Simulation summary

formula & case & method & remark & result \\
\hline
surface step Rh(acac)(CO)2* → Rh(acac)(CO)* + CO* on Al-precovered Rh(111) (11.4 Al/nm²) & 1.57 nm² cell, acac: acetylacetonate & harmonic transition-state theory on r2SCAN+rVV10//rev-vdW-DF2 & the same calculation in rev-vdW-DF2 missed its lab check on clean surfaces' barriers; the layer has a lower arrangement that the search missed; the surface itself rearranges; the search may have missed a lower arrangement of the layer; the slab's lower magnetic state isn't used; may be too fast, as any rise to the separated fragments isn't counted & log10 of the reactive sticking probability at 300 °C 0.0 \\
reaction Ru(C2H5)Cp(CO)2* → RuCp(CO)2* + C2H5* on Ru(10-15) precovered with 11.8 H per nm² & slab area 1.69 × 10⁻¹⁴ cm² per cell & harmonic transition-state theory on RPBE//rev-vdW-DF2 & may be too fast, as any rise to the separated fragments isn't counted & log10 of the reactive sticking coefficient at 300 °C, neglecting site blocking by the layer -17.0 \\
reaction Si2H6* → 2 SiH3* on Si-terminated IrSi(011) (axes b < a < c) precovered with 5.1 F per nm² & slab area 1.57 × 10⁻¹⁴ cm² per cell & harmonic transition-state theory on RPBE//rev-vdW-DF2 & any barrier to entering the layer is left out; only an estimate, as no saddle converged; further bonds break past the saddle & log10 of the reactive sticking coefficient at 300 °C, neglecting site blocking by the layer -10.8 \\
N2H4* → 2 NH2* on Cl-precovered Ir(111) (7.8 Cl/nm²) & slab area 1.03 × 10⁻¹⁴ cm² per cell & harmonic transition-state theory on optB88-vdW//rev-vdW-DF2 & the same calculation in rev-vdW-DF2 missed its lab check on clean surfaces' barriers; the search may have missed a lower arrangement of the layer; any barrier to entering the layer is left out; the saddle is mainly another motion than the bond's breaking & log10 of the reactive sticking coefficient at 300 °C, neglecting site blocking by the layer 0.0 \\
the reaction SiH3N(CH3)2* → N(CH3)2* + SiH3* on Si-terminated NbSi2(10-12) precovered with 13.7 Si per nm² & 1.53 nm² cell & harmonic transition-state theory on RPBE//rev-vdW-DF2 & the layer has a lower arrangement that the search missed; the surface itself rearranges & log10 of the reactive sticking probability at 300 °C -11.4 \\
Si3H8* dissociation to SiH3SiHSiH3* + H* on the (110) face of Si-terminated Mo3Si carrying 3.0 CO per nm² & slab area 1.35 × 10⁻¹⁴ cm² per cell & harmonic transition-state theory on rev-vdW-DF2 & this method missed its lab check on clean surfaces' barriers & log10 of the reactive sticking coefficient at 300 °C, neglecting site blocking by the layer 0.0 \\
the reaction HCOOH* → COOH* + H* on Mo(321) precovered with 1.2 PhEt per nm² & 1.67 nm² cell, PhEt: ethylbenzene & harmonic transition-state theory on r2SCAN+rVV10//rev-vdW-DF2 & the same calculation in rev-vdW-DF2 missed its lab check on clean surfaces' barriers; any barrier to entering the layer is left out & log10 of the reactive sticking coefficient at 300 °C, neglecting site blocking by the layer 0.0 \\
reaction Ni(CH2CHCH2)(Cp)* → Ni(CH2CHCH)(Cp)* + H* on Ni/Si-terminated NiSi(111) precovered with 4.3 I per nm² & slab area 1.16 × 10⁻¹⁴ cm² per cell & harmonic transition-state theory on rev-vdW-DF2 & this method missed its lab check on clean surfaces' barriers; the layer rearranges into a higher form than its reference, and a lower one may exist; any barrier to entering the layer is left out; may be too fast, as any rise to the separated fragments isn't counted & log10 of the reactive sticking coefficient at 300 °C, neglecting site blocking by the layer -6.0 \\